DFT results

Within r²SCAN+rVV10, Bi<sub>5</sub>La<sub>9</sub>O<sub>5</sub> (P4/n) is found to have a formation energy per atom of -2.38 eV per atom.